First-principles data

Compound & Symmetry & Case & Functional & Ionization energy [eV] \\
\hline
CeTi2O6 & P-31m & (11-20) surface, 5.1 Å film & MGGAC & 7.39 \\